Calculated properties

| Crystal | Case | Functional | Remark | Atomic s spin population ρ$_s$ in the PAW sphere [electrons] | p-projected spin density integrated over the atomic PAW sphere [electrons] |
|---|---|---|---|---|---|
| amorphous InGaZnO$_4$ with a low mass density of 5.53 g cm⁻³ | O atom (neighbours Zn at 1.95 Å (which has 4 O), In at 2.08 Å (5 O), In at 2.08 Å (5 O); 3.44 Å from the defect) at an O vacancy holding one H (charge 0; as H on metal; the missing O was bonded to 3 In and 1 Ga; nearest metals In at 1.9 Å, Zn at 2.1 Å, In at 2.3 Å, Ga at 3.0 Å and Ga at 3.5 Å) | LAK on r2SCAN geometries | a learned potential made the glass; this form is never the stable one in HSE06 | 0.006 | 0.055 |